scandium iridium oxide Sc6IrO12 (R-3), Co interstitial defect (Co_i)
functional: r²SCAN
volume that one added Co atom takes up: 3.4 Å³
change of the cell's net moment with one Co atom added: 0.00 μB

magnesium zinc telluride MgZn4Te5 (P3m1), Co interstitial defect (Co_i)
functional: r2SCAN+rVV10
remark: with one Zn atom pushed out of its site
volume that one added Co atom takes up: -2.2 Å³

Hf3Al3C5 (P63/mmc), interstitial Co
functional: r²SCAN
volume that one added Co atom takes up: 7.3 Å³

strontium niobium oxide SrNb8O14 (Pbam), Co interstitial defect (Co_i)
functional: r²SCAN
volume that one added Co atom takes up: 7.9 Å³
change of the cell's net moment with one Co atom added: 2.22 μB

Cd2ZnSe2S (Cmc2_1), Co interstitial defect (Co_i)
functional: r2SCAN+rVV10
volume that one added Co atom takes up: 19.4 Å³
change of the cell's net moment with one Co atom added: 1.92 μB

hexagonal cadmium(II) telluride, Co interstitial defect (Co_i)
functional: r2SCAN+rVV10
volume that one added Co atom takes up: 7.9 Å³
change of the cell's net moment with one Co atom added: 1.12 μB

cadmium zinc selenide CdZn3Se4 (P-43m), Co interstitial defect (Co_i)
functional: r²SCAN
volume that one added Co atom takes up: 16.6 Å³
change of the cell's net moment with one Co atom added: 1.52 μB

cadmium zinc telluride Cd7ZnTe8 (F-43m), Co interstitial defect (Co_i)
functional: r2SCAN+rVV10
remark: with one Cd atom pushed out of its site
volume that one added Co atom takes up: 5.0 Å³

magnesium mercury zinc selenide MgHgZn2Se4 (I-42m), Co interstitial defect (Co_i)
functional: r2SCAN+rVV10
volume that one added Co atom takes up: 16.1 Å³
change of the cell's net moment with one Co atom added: 1.07 μB

bismuth magnesium oxide Bi2Mg4O9 (P-3c1), Co interstitial defect (Co_i)
functional: r²SCAN
volume that one added Co atom takes up: 14.2 Å³
change of the cell's net moment with one Co atom added: 1.16 μB

Nb2RuB2 (P4/mnc), interstitial Co
functional: r²SCAN
volume that one added Co atom takes up: 17.1 Å³
change of the cell's net moment with one Co atom added: 0.00 μB

ZnBeGe2N4 (I-4), Co interstitial defect (Co_i)
functional: r²SCAN
volume that one added Co atom takes up: 16.9 Å³
change of the cell's net moment with one Co atom added: 1 μB

lanthanum nickel oxide La2NiO4 (Cmce), Co interstitial defect (Co_i)
functional: r2SCAN+U
volume that one added Co atom takes up: 17.9 Å³
change of the cell's net moment with one Co atom added: 1 μB

iron boride Fe5B2 (Cmmm), Co interstitial defect (Co_i)
functional: r²SCAN
remark: with one B atom pushed out of its site
volume that one added Co atom takes up: 16.1 Å³

intermetallic WCo7 (P-6m2), native Co interstitial (Co_i)
functional: r²SCAN
remark: with one W atom pushed out of its site
volume that one added Co atom takes up: 26.5 Å³